intermetallic PdAu₅Ag₄ (Cmmm) / GGA-PBEsol / elastic Debye temperature 199.0 K
Rh5Sn3 (Cmmm) / GGA-PBEsol / elastic Debye temperature 359.3 K
Zr3Co4Ge2Si2 (Immm) / r²SCAN / elastic Debye temperature 524.1 K
Cu₂HgGeSeS₂Te (Cm) / r²SCAN / elastic Debye temperature 234.2 K
calcium niobium nitride Ca₃NbN₃ (Cmcm) / r²SCAN / elastic Debye temperature 475.3 K
Cu₂AlBSe₄ (I4̄) / r²SCAN / elastic Debye temperature 342.3 K
Hf2TiRu (P4/mmm) / r²SCAN / elastic Debye temperature 305.2 K
lutetium selenide Lu₆Se₅ (C2/m) / GGA-PBEsol / elastic Debye temperature 230.4 K
silver copper sulfide Ag₂CuS₂ (P2₁/c) / GGA-PBEsol / elastic Debye temperature 179.9 K
Cd₂SeTe (P4̄m2) / bond-order (force field) / elastic Debye temperature 190.8 K
titanium bismuth antimonide TiBi₂Sb (Cmc2₁) / r²SCAN / elastic Debye temperature 216.1 K
MgCd₃S₂Se₂ (R3m) / PBEsol+D3(BJ) / elastic Debye temperature 200.7 K
iron rhodium sulfide FeRh₂S₄ (P1̄) / PET-OMat-S (machine-learned potential) / elastic Debye temperature 350.6 K
zinc manganese oxide Zn₃MnO₄ (Pmmm) / rigid-ion Morse (force field) / elastic Debye temperature 596.0 K
calcium gold fluoride CaAuF₅ (P1̄) / HSE / elastic Debye temperature 192.0 K
BaPbHgO₂Cl₂ (Cm) / GGA-PBEsol / elastic Debye temperature 169.4 K